formula, space group, case, theory, remark, result
wurtzite InN, P63mc, "Y on In's site, neutral, 1e20 defects/cm³", HSE06 (partly with r2SCAN force constants) + T-matrix and Boltzmann transport, the same calculation in r2SCAN missed its lab check, mean phonon-defect scattering rate (0.5 THz) 0.015 ns⁻¹; mean phonon-defect scattering rate (1 THz) 0.22 ns⁻¹; mean phonon-defect scattering rate (1.5 THz) 1.0 ns⁻¹; mean phonon-defect scattering rate (2 THz) 3.1 ns⁻¹; mean phonon-defect scattering rate (3 THz) 9.6 ns⁻¹; mean phonon-defect scattering rate (4 THz) 11 ns⁻¹
cubic BAs, #216, "chlorine interstitial, +1 charge state, 1 × 10²⁰ defects per cm³, excluding phonon scattering by free carriers", PBEsol (partly with r2SCAN force constants) + T-matrix and Boltzmann transport, "the same calculation in r2SCAN missed its lab check on dopants that give free carriers; from a small supercell, whose images affect the defect strongly; rough, as an atom is too loosely held to be harmonic", mean phonon-defect scattering rate (1.5 THz) 7.9 ns⁻¹; mean phonon-defect scattering rate (2 THz) 8.0 ns⁻¹; mean phonon-defect scattering rate (3 THz) 8.1 ns⁻¹; mean phonon-defect scattering rate (4 THz) 67 ns⁻¹; mean phonon-defect scattering rate (6 THz) 65 ns⁻¹; mean phonon-defect scattering rate (8 THz) 64 ns⁻¹
ZnInGaO4, #160, "fluorine on the oxygen site, ordered crystal model, O site in a 1 Ga/3 Zn coordination shell, defect charge q = +1, N_def = 1×10^20 cm^-3, phonon-electron scattering omitted", PBEsol (partly with r2SCAN force constants) + T-matrix and Boltzmann transport, "the same calculation in r2SCAN missed its lab check on dopants that give free carriers; the defect's scattering is probably a little low; the real, disordered material conducts heat much less well", mean phonon-defect scattering rate (0.5 THz) 0.0097 ns⁻¹; mean phonon-defect scattering rate (1 THz) 0.29 ns⁻¹
beta-Si3N4, -, "arsenic on the silicon site, q = -3, As relaxed off-site to a vacancy–interstitial-like geometry, no electron–phonon scattering, defect density 1e20 cm⁻³", HSE06 (partly with r2SCAN force constants) + T-matrix and Boltzmann transport, the same calculation in r2SCAN missed its lab check on dopants that give free carriers; the defect's scattering is probably a little low; this method makes the pure crystal's conductivity far too high, mean phonon-defect scattering rate (2 THz) 2.3 ns⁻¹; mean phonon-defect scattering rate (3 THz) 210 ns⁻¹; mean phonon-defect scattering rate (4 THz) 200 ns⁻¹; mean phonon-defect scattering rate (6 THz) 210 ns⁻¹; mean phonon-defect scattering rate (8 THz) 230 ns⁻¹; mean phonon-defect scattering rate (12 THz) 200 ns⁻¹
4H-SiC, P63mc, "La on C's site, 4H polytype, hexagonal (h) C site, charge +2, 1 unpaired electron, La relaxed off the site, no free-carrier scattering, 1e20 defects/cm³", PBEsol (partly with r2SCAN force constants) + T-matrix and Boltzmann transport, "the same calculation in r2SCAN missed its lab check on dopants that give free carriers; the defect's scattering is probably a little low; leaves out scattering by the defect's spin or reorientation; from a small supercell, whose images affect the defect strongly; sensitive to a small gap between the defect's levels", mean phonon-defect scattering rate (2 THz) 14 ns⁻¹; mean phonon-defect scattering rate (3 THz) 370 ns⁻¹; mean phonon-defect scattering rate (4 THz) 150 ns⁻¹; mean phonon-defect scattering rate (6 THz) 100 ns⁻¹; mean phonon-defect scattering rate (8 THz) 200 ns⁻¹; mean phonon-defect scattering rate (12 THz) 200 ns⁻¹
cubic BN, -, "aluminum interstitial, +1 charge state, 1 × 10²⁰ defects per cm³, excluding phonon scattering by free carriers", r2SCAN + T-matrix and Boltzmann transport, this method missed its lab check on dopants that give free carriers; the defect's scattering is probably a little low, mean phonon-defect scattering rate (3 THz) 4.7 ns⁻¹; mean phonon-defect scattering rate (4 THz) 27 ns⁻¹; mean phonon-defect scattering rate (6 THz) 480 ns⁻¹; mean phonon-defect scattering rate (8 THz) 310 ns⁻¹; mean phonon-defect scattering rate (12 THz) 320 ns⁻¹; mean phonon-defect scattering rate (16 THz) 230 ns⁻¹
zinc blende Ge0.5Si0.5, #216, "phosphorus interstitial, ordered model, q = -1, n_def = 1×10²⁰ cm⁻³, without phonon-carrier scattering", r2SCAN + T-matrix and Boltzmann transport, "this method missed its lab check on dopants that give free carriers; the real, disordered material conducts heat much less well", mean phonon-defect scattering rate (0.5 THz) 0.22 ns⁻¹; mean phonon-defect scattering rate (1 THz) 16 ns⁻¹; mean phonon-defect scattering rate (1.5 THz) 60 ns⁻¹; mean phonon-defect scattering rate (2 THz) 29 ns⁻¹; mean phonon-defect scattering rate (3 THz) 98 ns⁻¹; mean phonon-defect scattering rate (4 THz) 84 ns⁻¹
bixbyite In2O3, -, "lithium on the indium site, C2-symmetric In site, q = +1, 1 unpaired electron(s), no free-carrier scattering, 1×10²⁰ cm⁻³", PBEsol (partly with r2SCAN force constants) + T-matrix and Boltzmann transport, the same calculation in r2SCAN missed its lab check on dopants that give free carriers; the defect's scattering is probably a little low; leaves out scattering by the defect's spin or reorientation, mean phonon-defect scattering rate (0.5 THz) 0.33 ns⁻¹; mean phonon-defect scattering rate (1 THz) 6.1 ns⁻¹; mean phonon-defect scattering rate (1.5 THz) 42 ns⁻¹; mean phonon-defect scattering rate (2 THz) 82 ns⁻¹; mean phonon-defect scattering rate (3 THz) 100 ns⁻¹; mean phonon-defect scattering rate (4 THz) 120 ns⁻¹